DFT results

## Ga2TeSe (R3m), sheet, 1 layer
SCAN results
remark: doubtful
ionization energy: 5.2 eV

## CdZn$_2$Te$_3$(11-20) surface (P3m1), 4.3 Å thin film
PBE+D3 results
ionization energy: 5.3 eV